V6N [P-31m] (on the lattice of Ti6N) was studied in DFT-PBEsol, where its electronic density of states near the Fermi level (within about 0.2 eV) equals 1.685 states/eV per atom.